Formula  Space group  Method  me* [m_0]
Li6 O1 Te2  P-3m1  PBEsol  0.61